First-principles data

Q: What does r²SCAN ΔSCF on r²SCAN+rVV10 geometries give for a surface W atom (bonded to 10 W, and to C of the adsorbate; level with the adsorbate-free surface's top heavy atom; one of 2 alike) beside the adsorbed product of the step AlMe2* → AlMe* + Me* (earlier: AlMe3 monomer dissociates at its bond to Me) on bare W(110) (coverage 0.88 per nm²) (remark: its lab check passed, but had no case like this; the product may have lower forms)?
A: The EB(W 4f7/2) (EF = 0, calibrated to one experimental line) is 31.18 eV, the EB(W 4f7/2) − EB(substrate W 4f7/2) is -0.21 eV, the W 4f7/2 core-level shift excluding final-state screening, relative to the same line of the substrate is -0.09 eV and the final-state relaxation term in BE(W 4f7/2) − BE(substrate W 4f7/2) is -0.12 eV.

Q: What does r²SCAN ΔSCF on r²SCAN+rVV10 geometries give for a W atom (bonded to O and 4 Cl, and to N of the surface) of intact adsorbed WOCl4 on bare (100) face of TiN (coverage 0.86 per nm²) (remark: its lab check passed, but had no case like this; its calibration, in a metal, may not carry over; less sure for a transition metal in a compound)?
A: The EB(W 4f7/2) (EF = 0, calibrated to one experimental line) is 32.98 eV.

Task: estimate the r²SCAN ΔSCF result for a W atom (bonded to 2 O at 2.08 to 2.33 Å and 6 W at 2.68 to 3.22 Å; in the electrode's outer plane) in a stack of W(110)/a-Al2O3/W(110) (remark: atoms' shifts narrowly missed their lab check; one small model of the interface; the stack has a lower, rebuilt form).
Answer: W 4f7/2 core-electron binding energy (CEBE) from the Fermi level, with one-line calibration to experiment 31.50 eV and ΔEB(W 4f) relative to the mean line inside the electrode 0.40 eV

Task: estimate the PBEsol ΔSCF on r²SCAN+rVV10 geometries result for a W atom (in C5O5W; bonded to 5 C, and to 2 Pd of the surface) of reacted W(CO)6 (split into C5O5W (on Pd) and CO (on Pd)) on bare Pd(111) (coverage 0.95 per nm²) (remark: its lab check passed, but had no case like this; its calibration, in a metal, may not carry over; other products may be lower; less sure for a transition metal in a compound).
Answer: EB(W 4f7/2) (EF = 0, calibrated to one experimental line) 31.02 eV